First-principles data

Q: What does rev-vdW-DF2 give for the band of the Al-O stretch of O bonded to two Al and C (mixed with the rock of CH3 bonded to C; skeletal bend at Al bonded to C and three O; one mode per cell) at the reacting site after the step O-SiMe3* + [AlMe2(OiPr)]2 → O-Al2Me3(OiPr)2* + SiMe4 (earlier: SiMe3(NMe2) binds at O-H and loses NMe2 as HNMe2) on hydroxylated α-cristobalite SiO2(101) (single silanols, 4.9 OH/nm²) (1.6 nm² supercell) (remark: the product may have lower forms)?
A: The mean internuclear distance r of the bonds taking part in the stretch is 1.873 angstrom.